DFT results

substitutional Cl on the O site in amorphous In-Zn-O (In:Zn = 1:3), O site whose first coordination shell was In at 2.08, 2.11 and 2.35 Å plus Zn at 2.15 Å / DD-PBE0 (remark: a learned potential made the glass; not checked against measurements; one site in one model) / transition level below conduction band (+1/-1) -1.24 eV
an interstitial O2 molecule in amorphous Ga-Zn oxide (Ga:Zn = 1:1), at a site beside a void where it rests at charge 0 as a triplet O2 molecule, with O bonded to no metal, and O bonded to no metal / DD-PBE0 (remark: a learned potential made the glass; not checked against measurements, and a related check on crystals missed; one site in one model) / transition level below conduction band (0/-2) 1.25 eV / transition level below conduction band (0/-1) 1.33 eV / transition level below conduction band (-1/-2) 1.18 eV